1. monoclinic HfO2 (P2_1/c), bromine atom occupying an oxygen lattice site, charge -1, on the O site with 3 Hf at 2.04 to 2.14 Å, atom: Br with 4 Hf at 2.49 to 3.09 Å and 10 O at 2.60 to 3.20 Å, part of the defect: PBEsol ΔSCF on r2SCAN geometries (remark: such values missed their lab check, which had only other elements) core-level Br 3d binding-energy shift (relative to Br on O's site at charge +1) -0.56 eV